DFT results

[DFT-PBEsol] Zn6SeS2Te3 [P31m]: volume = 24.0 Å³ per atom